According to DD-PBE0 on HSE06 geometries, Ni on C's site in C (Fd-3m) (charge +1, spin 1/2, about C2v symmetry, nucleus: Ni with 4 C at 1.75 to 1.78 Å, part of the defect and with the most spin) (remark: not checked against measurements) has a nuclear quadrupole coupling constant e²qQ/h of ⁶¹Ni of -61.5 MHz.
According to DFT-HSE06, the Ni_Si defect in 3C-SiC (#216) (3C polytype, charge 0, spin 1, about Cs symmetry, nucleus: Ni with 4 C at 1.95 to 1.96 Å, part of the defect and with the most spin) (remark: not checked against measurements) has a nuclear quadrupole coupling constant e²qQ/h of ⁶¹Ni of 41.8 MHz and a η_EFG of 0.12.